Calculated properties

Q: What does PBE0 give for a substitutional iridium impurity at the titanium site (IrTi) in cubic SrTiO3 (1 out of 8)?
A: The calculated highest occupied to lowest unoccupied eigenvalue gap is 1.630 eV, the total magnetic moment per cell is 1 μ_B and the maximum local spin moment is 0.673 μ_B.

Q: What does vdW-DF3-opt1 give for a neutral Se vacancy (site 5 of 5) in a sheet of TiSn4Se10 (30-atom cell)?
A: The calculated highest occupied to lowest unoccupied eigenvalue gap is 0.000 eV.